Simulation summary

Calculations on self-diffusion along the Σ9 (221)[1-10] symmetric tilt GB in fcc Ir with r2SCAN meta-GGA (remark: this method missed its lab check) yield an Ir monovacancy formation energy of 1.35 eV and an E_f(Ir_i) of 2.77 eV.
Calculations on Ir self-diffusion along the coincidence interface of Ir(111) with two sheets of graphene (matched at 13:16 surface cells, rotated by 13.9°, graphene strained by -0.5% and -0.5%) with r²SCAN+rVV10 (remark: the same calculation in r2SCAN missed its lab check; an idealized interface) yield an Ir monovacancy formation energy of 1.22 eV and an E_f(Ir_i) of 1.12 eV.